Calculated properties

clean Si(001)-2×1, band of the umbrella of SiH3 bonded to Si (one mode per cell) at the reacting site after the step Si2H6(g) → Si2H5* + H* (at neighbouring atoms of two dimers in one row (bare Si and bare Ge)), 2.4 nm² cell; r2SCAN+rVV10 (remark: the product may have lower forms); band position (harmonic approximation): 852 cm-1; harmonic vibrational frequency upon H-to-D isotopic substitution: 632 cm-1
alpha-quartz SiO2 in P3221, B on Si's site next to C on O's site, charge 0, C1 symmetry, local vibrational mode: the 2nd highest of 3, shared by the defect's C and B; r2SCAN meta-GGA (remark: its lab check passed, but had no case like this); harmonic wavenumber ν̃: 1341 cm-1; harmonic local-mode frequency with boron-10 substituted for the defect's boron-11 atom: 1373 cm-1; harmonic vibrational wavenumber after ¹²C → ¹³C isotopic substitution of the defect's C: 1335 cm-1; ¹⁸O-labelled mode wavenumber in the harmonic approximation (label replacing one ¹⁶O at 1.36 Å from the B of the defect): 1321 cm-1
hydroxylated α-Al2O3(0001) with a bridging OH density of 15.3 nm⁻², band of the bend of OH bonded to two Al (the 4th highest in wavenumber of 4 such; one mode per cell) at the reacting site after the step O-H* + O-HfCl3* → (O)2HfCl2* + HCl (earlier: HfCl4 binds at O-H and loses Cl as HCl), cell area 1.4 nm²; r2SCAN+rVV10 (remark: such values missed their lab check in r2SCAN+rVV10; the product may have lower forms; less sure, as it couples to atoms that were held); band position (harmonic approximation): 756 cm-1
β-Si3N4(0001) covered with NH2 (6.0 nm⁻²) and NH (6.0 nm⁻²), band of the bend of NH bonded to two Si (2 modes per cell) at the reacting site after the step N-H* + SiH3(NiPr2) → N-SiH3* + HNiPr2, cell area 1.5 nm²; r2SCAN+rVV10 (remark: such values missed their lab check in r2SCAN+rVV10; the product may have lower forms); intensity-weighted mean harmonic frequency: 1194 cm-1; harmonic vibrational frequency upon H-to-D isotopic substitution: 1039 cm-1